Computed values

Task: estimate the vdW-DF2 result for a sheet of Pt4S3Se5 (remark: doubtful).
Answer: ionisation energy 5.9 eV

Task: estimate the GGA-PBEsol result for a (010) film of Cs2HOCl (about 9 Å thick (on the ordered crystal's own axes), with Rb for the outermost Cs).
Answer: ionisation energy 4.8 eV

Q: What does r²SCAN give for the (1 1 0) surface of chalcopyrite BeGeAs2 (3.8 Å thick)?
A: The ionisation energy is 5.6 eV.

Q: What does r²SCAN give for the (11-20) surface of BaTlSb (space group P63mc) (9.7 Å film)?
A: The ionisation energy is 3.5 eV.

Task: estimate the GGA-PBEsol result for the (11-20) surface of Li4SrAs2 (space group R-3m) (8.7 Å film).
Answer: ionisation energy 3.7 eV

Q: What does HSE give for the (0 0 1) surface of K2Ag2GeS4 (space group Fddd, No. 70) (10.4 Å thick)?
A: The ionisation energy is 5.6 eV.

Task: estimate the v2-sregTM result for the (1 1 0) surface of MgLa2O4 (space group Cmce, No. 64) (10.0 Å thick).
Answer: ionisation energy 4.8 eV

Task: estimate the HSE result for the (001) surface of VNbO4 (space group P2/c) (5.0 Å film).
Answer: ionisation energy 6.2 eV

Task: estimate the r²SCAN result for the (010) surface of MgCdS2 (space group Pmc21) (21.1 Å film).
Answer: ionisation energy 6.6 eV

Task: estimate the HISS result for a neutral Se vacancy (site 6 of 6) in a sheet of PdCo2Ta4Se12 (38-atom cell).
Answer: ionisation energy 5.7 eV

Q: What does GGA-PBEsol give for the (0 1 0) surface of Al2B2N3As (space group Cm, No. 8) (6.6 Å thick)?
A: The ionisation energy is 4.5 eV.

Q: What does HSE give for the (0 0 1) surface of SnGe2 (space group I41/amd, No. 141) (hydrogen-terminated film, 9.0 Å thick)?
A: The ionisation energy is 4.9 eV.